Crystal, Space group, Functional, CIELAB lightness, CIELAB red-green coordinate a*, Colour coordinate b*, Chroma in the CIE L*a*b* colour space
CaMgAgZn2, Imm2, DFT-r2SCAN, 91, 3, 10, 10
Ag₂Ga₆Sr, "Immm, No. 71", DFT-r2SCAN, 83, -1, 2, 2
CuFeLaNi₃, "P-6m2, No. 187", DFT-r2SCAN, 82, 3, 3, 4
arsenopyrite-type CoSb₂, -, DFT-r2SCAN, 79, 0.00, -2, 2
Cu₃La₂RhSb₄, "P-4m2, No. 115", DFT-r2SCAN, 77, 1, 3, 3
Cu₂Mg₃Y₂, "C2/m, No. 12", DFT-r2SCAN, 82, 1, 1, 1
Al₃Sr₂Zn, "Cm, No. 8", DFT-r2SCAN, 81, -1, 1, 1
CaGaMg₄, "Pmma, No. 51", DFT-r2SCAN, 89, 1, -2, 2
As₃La₄Se, "Pmmm, No. 47", r2SCAN+rVV10, 62, 0.00, 1, 1
Y2AgGa2, C2/m, DFT-r2SCAN, 73, 4, 7, 8
HfInRu₂, "P4/mmm, No. 123", DFT-r2SCAN, 75, -3, 2, 4
Mg5Rh6In, Immm, DFT-r2SCAN, 78, 1, 2, 2
Ag₃Se₄Te₂, "C2/m, No. 12", r2SCAN+rVV10, 74, 0.00, 1, 1
YAu7Ga5, Imm2, DFT-r2SCAN, 88, 0.00, 4, 4
Cu3Ag, P-1, DFT-r2SCAN, 86, 2, 10, 10
Cr₄InS₈, "F-43m, No. 216", DFT-r2SCAN, 61, -3, 0.00, 3
Na2YF6, P-62m, DFT-r2SCAN, 5, 6, -8, 10
AgAu₄Pd₅, "P4/mmm, No. 123", DFT-r2SCAN, 80, 1, 6, 6
P₂PtSr₂, "C2/m, No. 12", DFT-r2SCAN, 64, 2, 0.00, 2
BiCa₂O₄, "Pbam, No. 55", DFT-r2SCAN, 47, -3, -8, 9
GaPdSrZn, "R3m, No. 160", DFT-r2SCAN, 81, 6, 7, 9
BiIn₅Mg₂, "Pbam, No. 55", DFT-r2SCAN, 93, 0.00, 0.00, 0.00
Al₃RuZr, "Pm-3m, No. 221", DFT-r2SCAN, 75, 5, -1, 5
C₃MgY₃, "Pmma, No. 51", r2SCAN+rVV10, 63, 5, -4, 6